Calculated properties

V3BrCl7 (space group Cm) by r2SCAN+U+rVV10 -> electric field gradient V_zz at Br -4.82 ×10²¹ V/m², Br-site field-gradient asymmetry parameter 0.31, absolute value of eQV_zz/h at the bromine nucleus 35.9 MHz, maximum bromine nuclear quadrupole resonance (NQR) frequency 18.3 MHz